Cl-terminated Si0.5Ge0.5(100)-(2×1) surface with one Cl per dimer atom, etch step (*Si)SiCl3 + Cl(g) → *Si• + SiCl4(g) (Cl• breaking the last Si-Si back bond; once the site has reacted with 2 Cl2), initial bond lengths of one Si at the site: Si–Cl 2.05, 2.06 and 2.06 Å, Si–Si 2.46 Å, 1.22 nm² surface cell by r2SCAN+rVV10 (remark: not checked against measurements; includes the strain of a crowded layer; one random arrangement of the alloy) => desorption energy (E_des) of the gas-phase product 0.32 eV
β-Si3N4(0001) terminated with 6.0 NH2 and 6.0 NH groups per nm², reaction N-H* + Sn(iPr)(NMe2)3 → N-Sn(iPr)(NMe2)2* + HNMe2 (first ligand exchange), cell area 1.50 nm² by HSE06-D3(BJ)//r2SCAN+rVV10 (remark: not checked against measurements; includes a rearrangement after desorption) => desorption energy E_des of the gaseous product -0.58 eV
hydroxylated alpha-Al2O3 (0001) surface with 15.3 bridging OH groups per square nanometre, reaction O-H* + CoCp(CO)2 → O-Co(CO)2* + CpH (first ligand exchange), 1.37 nm² supercell by rev-vdW-DF2//r2SCAN+rVV10 (remark: not checked against measurements; includes a rearrangement after desorption; other bonds change too) => E_des of the gaseous product -0.98 eV
m-ZrO2(-111) fluorinated to 18.0 F per nm², ligand transfer F* + BBr3 → Br* + BFBr2, which hands Br to a top Zr atom (originally bonded to 5 F and 3 O), 1.33 nm² supercell by ωB97M-V//r2SCAN+rVV10 (remark: not checked against measurements; includes a rearrangement after desorption; the starting site has a lower form; the surface is metastable, as it has a lower form) => desorption energy (E_des) of the gas-phase product -0.02 eV
amorphous SiO2 with 4.1 OH per nm², etch step (*O)3SiF + HF(g) + NH3(g) → (*O)2SiF2 + *OH + NH3(g) (HF breaking the Si-O back bond, with NH3 as the proton's relay), at a site where one Si atom starts bonded to F at 1.59, O at 1.60, O at 1.63, O at 1.63 Å, 1.45 nm² cell by HSE06-D3(BJ)//r2SCAN+rVV10 (remark: not checked against measurements; a better way to the gas may need less; one patch of a glass that a learned potential made; one site of one small amorphous model; the reference surface relaxed to a lower form; the surface is metastable, as it has a lower form) => desorption energy (E_des) of the gas-phase product 0.75 eV
H-Ge(100) surface (2×1, 1 H on each dimer atom), etch step (*Ge)2(*GeH)Ge• + Cl2(g) → (*Ge)2(*GeH)GeCl + Cl(g) (the dangling bond taking Cl from Cl2), cell area 1.28 nm² by r2SCAN+rVV10 (remark: not checked against measurements; other bonds change too) => desorption energy of the gas-phase product 1.64 eV
biaxially strained H-covered Si(001)-(2×1), ε = −1.5%, reaction H* + H* → H2(g) (recombinative desorption; both atoms leave one Si atom) with both atoms from the first of two neighbouring top atoms that aren't dimerised (SiH-H and SiH-H), 2.29 nm² supercell by RPBE//r2SCAN+rVV10 (remark: not checked against measurements; includes a rearrangement after desorption) => E_des of the gaseous product -0.47 eV
hydroxylated hexagonal La2O3(0001) with a surface OH concentration of 10.0 × 10¹⁴ cm⁻², reaction O-H* + O-AlMeCl* → (O)2AlCl* + CH4 (later ligand exchange; following O-H* + AlMe2Cl → O-AlMeCl* + CH4; the grafted Al is bonded to one O and one OH of the surface), 1.20 nm² supercell by ωB97M-V//r2SCAN+rVV10 (remark: not checked against measurements; includes a rearrangement after desorption) => E_des of the gaseous product -0.29 eV
NiCl2(10-14), ligand transfer Cl* + HBr → Br* + HCl, which hands Br to a top Ni atom (originally bonded to 5 Cl), 1.44 nm² cell by HSE06-D3(BJ)//r2SCAN+rVV10 (remark: not checked against measurements; includes a rearrangement after desorption) => desorption energy (E_des) of the gas-phase product -0.99 eV
pristine Al(111) surface, reaction F* + BF2* → BF3 (ligand's removal by a reducing agent's fragment; following BF3 → BF2* + F*; the grafted B is bonded to one Al of the surface), 1.10 nm² supercell by rev-vdW-DF2//r2SCAN+rVV10 (remark: not checked against measurements; includes a rearrangement after desorption) => E_des of the gaseous product -0.11 eV
bare GaP(110), etch step *Ga + *PH2 + HBr(g) → *Ga-Br + PH3(g) (HBr turning PH2 into PH3; once the site has reacted with 2 HBr), 1.25 nm² cell by HSE06-D3(BJ)//r2SCAN+rVV10 (remark: not checked against measurements; a better way to the gas may need less) => desorption energy (E_des) of the gas-phase product 1.21 eV
Cl-terminated (-111) surface of monoclinic HfO2 with 9.2 Cl atoms per nm², ligand transfer Cl* + H(Me2amd) → Me2amd* + HCl (Me2amd = N,N'-dimethylacetamidinate), which hands Me2amd to a top Hf atom (originally bonded to 4 O and 3 Cl), 1.31 nm² supercell by HSE06-D3(BJ)//r2SCAN+rVV10 (remark: not checked against measurements; a far lower form of the product probably exists; a surface atom is also pulled from its site; includes a rearrangement after desorption; includes the strain of a crowded layer; the product has a lower form) => desorption energy (E_des) of the gas-phase product -0.16 eV